Computed values

ZnO (zinc oxide), V$_\text{Zn}$-Ga$_\text{Zn}$ associate, charge 0, spin 1/2, about C1 symmetry, nucleus: Zn with 4 O at 1.92 to 2.01 Å, 2.01 Å from the atom with the most spin; r²SCAN on HSE06 geometries (remark: the isotropic part lacks core polarization); isotropic ⁶⁷Zn hyperfine coupling a -17.9 MHz; axial ⁶⁷Zn hyperfine coupling b (A∥ = a + 2b) 2.89 MHz
InGaZnO4 (P2/m), Sn on Ga's site next to interstitial F, Ga and Zn ordered in rows, charge +1, spin 1/2, about Cs symmetry, nucleus: Zn with 4 O at 1.96 to 1.99 Å, 3.53 Å from the atom with the most spin, mean of 2 alike; HSE06 (remark: the isotropic part lacks core polarization); isotropic ⁶⁷Zn hyperfine coupling a -8.93 MHz; axial ⁶⁷Zn hyperfine coupling b (A∥ = a + 2b) -0.86 MHz